Compound, Space group, System, Theory, Remark, Result, experiment
ZrNi6Si6, "P6/mmm, No. 191", -, DFT-r2SCAN, -, formation energy -0.5 eV/atom, -
B-type Lu2O3, -, -, DFT-r2SCAN, -, formation energy -3.8 eV/atom, Lu2O3 (Ia-3): formation enthalpy -1880 kJ/mol
Sc2WO6, P42/mnm, -, DFT-r2SCAN, -, calculated Kane energy of the transition across the least direct gap 0.00 eV, -
MgSn(BO3)2, R-3, -, HSE06+D3, -, net magnetic moment 0.0 μB/atom, -
Zn2Sn3O8, C2/m, temperature: 300, Boltzmann equation in the hybrid HSE06, -, "mean lattice thermal conductivity at 300 K by the Boltzmann equation in HSE06 18.96 W/(m K); lattice thermal conductivity in its worst direction at 300 K by the Boltzmann equation in HSE06 10.51 W/(m K); ratio of the best direction's lattice thermal conductivity to the worst's at 300 K by the Boltzmann equation in HSE06 2.32; mean width of the phonons, as a share of their frequency, at 300 K by the Boltzmann equation in HSE06 1.28 %; share of the lattice thermal conductivity that is tunnelling between modes at 300 K by the Boltzmann equation in HSE06 1.43 %", -
CuInCr4Te8, "F-43m, No. 216", -, Boltzmann equation in r2SCAN, "without scattering by electrons or spins; metallic, and in good metals electrons carry most of the heat; the lattice part leaves out scattering by electrons, so may be too high", ratio of the best direction's lattice thermal conductivity to the worst's at 300 K by the Boltzmann equation in r2SCAN 1.00; lattice thermal conductivity in its worst direction at 300 K by the Boltzmann equation in r2SCAN 5.65 W/(m K); mean lattice thermal conductivity in r2SCAN at 300 K 5.6 W/(m K), -
MgAl2GeN4, Pmn21, temperature: 300, "Boltzmann equation in PET-MAD, on a structure that the potential relaxed and DFT didn't", -, share of the lattice thermal conductivity that is tunnelling between modes at 300 K by the Boltzmann equation in a learned potential 0.25 %; share of the heat-carrying phonons' scattering that is by four-phonon collisions at 300 K by the Boltzmann equation in a learned potential 1.6 %; free path beyond which half of the heat is carried at 300 K by the Boltzmann equation in a learned potential 296.5 nm; lattice thermal conductivity along a at 300 K by the Boltzmann equation in a learned potential 84.76 W/(m K); lattice thermal conductivity along b at 300 K by the Boltzmann equation in a learned potential 83.55 W/(m K); lattice thermal conductivity along c at 300 K by the Boltzmann equation in a learned potential 80.97 W/(m K), -
Lu6WO12, "R-3, No. 148", -, DFT-r2SCAN, -, static dielectric constant 25, -
CaNiAs2O7, "P-1, No. 2", -, r2SCAN+U, -, density 4.52 g/cm³; energy above competing phases 70 meV/atom, -
CeHf3O8, "P-1, No. 2", -, r2SCAN+rVV10, -, volume 12 Å³/atom, -
KMnTe2, "I-4m2, No. 119", -, DFT-r2SCAN, -, calculated band gap 0.0 eV, -
PbLa2O2, "I4/mmm, No. 139", -, "r2SCAN+rVV10, from the optical spectrum", -, plasma energy of the free electrons 4.23 eV, -
Mg2CdZnSe4, "I-42m, No. 121", temperature: 300, r2SCAN+rVV10, -, lattice thermal conductivity in its best direction at 300 K by the Boltzmann equation in r2SCAN 7.64 W/(m K); mean lattice thermal conductivity with one isotope of each element at 300 K by the Boltzmann equation in r2SCAN 7.44 W/(m K); share of the heat-carrying phonons' scattering that is by four-phonon collisions at 300 K by the Boltzmann equation in r2SCAN 16.5 %; free path beyond which half of the heat is carried at 300 K by the Boltzmann equation in r2SCAN 118.9 nm; lattice thermal conductivity along a at 300 K by the Boltzmann equation in r2SCAN 7.64 W/(m K); lattice thermal conductivity along b at 300 K by the Boltzmann equation in r2SCAN 7.64 W/(m K), -
Hf4GaC2, "Cmcm, No. 63", -, DFT-r2SCAN, -, density 12.19 g/cm³; energy above competing phases 35 meV/atom; cohesive energy 7.05 eV/atom; states at Fermi level 0.41 per eV per atom, -
(1 0 1) Ti2V3C5 surface, "C2/m, No. 12", -, DFT-r2SCAN, -, surface energy 1.5 J/m2, -
Nb2BS, P63/mmc, -, DFT-r2SCAN, -, bulk modulus 191 GPa, -
LiGdMo2O8, "P2/c, No. 13", -, r2SCAN+U, the magnetic order is undecided, largest atomic moment 6.84 μB; magnetisation 0.00 T; lead of parallel spins over the best other order 0.0 meV per magnetic atom, -
HCl, Cmc21, -, DFT-HSE06, -, calculated band gap 7.3 eV, -
chalcopyrite ZnGeP2, "I-42d, No. 122", -, HSEsol, -, net magnetic moment 0.0 μB/atom, -
Cd6GeO8, "Fm-3m, No. 225", -, DFT-r2SCAN, -, shear modulus 52 GPa; Young's modulus 139 GPa, -
Pt2MnSi, "Cmcm, No. 63", -, DFT-r2SCAN, the magnetic order is undecided, net magnetic moment 1.1 μB/atom, -
AgZnInTe3, "I-42d, No. 122", -, DFT-HSE06, -, calculated band gap 1.2 eV, -
FeTiO3, "P-1, No. 2", -, derived from Berry phases for the Born charges (r2SCAN+U), -, largest principal Born charge of Ti 5.84 e, -
(10-11) Hf4ZrN5 surface, "R3m, No. 160", -, DFT-r2SCAN, -, surface energy 2.2 J/m2, -
Mg3CdTe4, "P-43m, No. 215", -, HSEsol, -, "electronic permittivity 5.51; lowest optical vibration at Γ 45 cm⁻¹; highest vibration at Γ, with the longitudinal shift 288 cm⁻¹", -
(0 1 0) Sc2ZrN3 surface, "Immm, No. 71", -, DFT-PBEsol, -, surface energy 1.5 J/m2, -
defect chalcopyrite Hg2SnSe4, "I-4, No. 82", -, DFT-r2SCAN, -, lattice thermal conductivity along a at 300 K by the Boltzmann equation in r2SCAN 1.02 W/(m K); lattice thermal conductivity along b at 300 K by the Boltzmann equation in r2SCAN 1.02 W/(m K); lattice thermal conductivity along c at 300 K by the Boltzmann equation in r2SCAN 0.81 W/(m K); free path beyond which half of the heat is carried at 300 K by the Boltzmann equation in r2SCAN 57.2 nm; mean lattice thermal conductivity with one isotope of each element at 300 K by the Boltzmann equation in r2SCAN 0.96 W/(m K); share of the heat-carrying phonons' scattering that is by four-phonon collisions at 300 K by the Boltzmann equation in r2SCAN 20.4 %, -
(1 1 1) Nb3Pd surface, "Pm-3n, No. 223", -, DFT-r2SCAN, -, work function 3.8 eV, -
Co2Pt3, I4/mmm, -, DFT-r2SCAN, -, volume 14 Å³/atom, -
Mg3CdO4, "Pmn2_1, No. 31", "temperature: 300, mass of: Cd, mass: 200.6", "Boltzmann equation in r2SCAN, with Cd's mass set to 200.6", -, "share of the lattice thermal conductivity that is tunnelling between modes at 300 K by the Boltzmann equation in r2SCAN, with one element's mass changed 1.45 %; share of the heat-carrying phonons' scattering that is by four-phonon collisions at 300 K by the Boltzmann equation in r2SCAN, with one element's mass changed 7.0 %; free path beyond which half of the heat is carried at 300 K by the Boltzmann equation in r2SCAN, with one element's mass changed 242.8 nm; lattice thermal conductivity along a at 300 K by the Boltzmann equation in r2SCAN, with one element's mass changed 19.45 W/(m K); lattice thermal conductivity along b at 300 K by the Boltzmann equation in r2SCAN, with one element's mass changed 16.32 W/(m K); lattice thermal conductivity along c at 300 K by the Boltzmann equation in r2SCAN, with one element's mass changed 23.85 W/(m K)", -
In2GeS, "I-42d, No. 122", -, r2SCAN+rVV10, -, bulk modulus 54 GPa, -
SrRhBi, "P2_1/c, No. 14", -, r2SCAN+rVV10, -, volume 27 Å³/atom, -